Simulation summary

1. GaCrTe$_3$ (space group R$\bar{3}$): r2SCAN+rVV10 (remark: the magnetic order is undecided) largest local moment 3.16 Bohr magnetons, magnetic polarization J 0.24 T, absolute DOS spin polarization at E$_F$ 91 %, E(lowest non-FM order) − E(FM) 2 meV per magnetic atom
2. Ag2MgSnTe4 (space group I-42m): r2SCAN+rVV10 ΔH$_f$ -0.34 eV atom⁻¹
3. Sc$_3$GeSe$_2$ (space group Fddd): r2SCAN+rVV10 ΔH$_f$ -1.63 eV atom⁻¹
4. elpasolite Rb$_2$NaYF$_6$, (100) surface: r²SCAN VBM depth below vacuum 7.20 eV